Simulation summary

| Formula | Space group | Case | Theory | Result |
|---|---|---|---|---|
| tetragonal ScTi2Ru3 | #123 | (101)-oriented surface, thickness t = 11.7 Å | mBEEF | mean density of states in a window of roughly ±0.2 eV centred on EF 0.409 states/eV per atom |
| Ta3WRu2 | - | (101) film, about 9 Å thick ({310} on the underlying cubic axes), with Co for the outermost Ru | r2SCAN meta-GGA | mean density of states in a window of roughly ±0.2 eV centred on EF 0.774 states/eV per atom; spin polarization around the Fermi energy 3.40 %; largest local magnetic moment (spin contribution) 1.480 Bohr magnetons |
| rhombohedral Li2CaAg2As2 | #166 | (10-11)-oriented surface, thickness t = 3.7 Å | SCAN+rVV10 | mean density of states in a window of roughly ±0.2 eV centred on EF 0.183 states/eV per atom |
| orthorhombic BaAg5Zn2 | #71 | (100)-oriented surface, thickness t = 10.4 Å | r2SCAN meta-GGA | mean density of states in a window of roughly ±0.2 eV centred on EF 0.391 states/eV per atom |
| NbAuAl | P63/mmc | (11-20) surface, 4.4 Å film | r2SCAN meta-GGA | mean density of states in a window of roughly ±0.2 eV centred on EF 0.587 states/eV per atom |
| hexagonal AgF | #194 | (10-10)-oriented surface, thickness t = 13.2 Å | vdW-DF3-opt1 | mean density of states in a window of roughly ±0.2 eV centred on EF 0.160 states/eV per atom |
| CaAu2Si2 | - | thin (100)-oriented layer, ≈11 Å thick, Au → Ni substitution at the outermost Au sites | HSE06 hybrid DFT | mean density of states in a window of roughly ±0.2 eV centred on EF 0.329 states/eV per atom |
| tetragonal RuCoCu2 | #123 | (110)-oriented surface, thickness t = 3.5 Å | GGA-PBEsol | mean density of states in a window of roughly ±0.2 eV centred on EF 1.260 states/eV per atom; spin polarization around the Fermi energy 2.44 %; largest local magnetic moment (spin contribution) 1.885 Bohr magnetons |